crystal  space group  functional  result  expt.
tetragonal γ-lithium aluminate  -  DFT (r2SCAN)  mass per unit volume 2.63 g/cm^3; formation energy ΔEcp relative to the most competing phases 11 meV/atom; atomisation energy per atom 5.67 eV atom⁻¹  density 2.55 g/cm³ (γ)
Mg3Hg2Be5F20  I41/a, tetragonal  DFT (r2SCAN)  formation energy per atom -3.15 eV atom⁻¹  -
BiSbO3  Pna21  DFT (r2SCAN)  mass per unit volume 7.09 g/cm^3; formation energy ΔEcp relative to the most competing phases 16 meV/atom; atomisation energy per atom 4.03 eV atom⁻¹  -
MnGeO4  Cmmm, orthorhombic  hybrid DFT (HSE06)  calculated bandgap energy 2.53 eV  -